hexagonal NaTaO$_2$ (No. 194) was studied in PBEsol, where its compression modulus equals 166 GPa.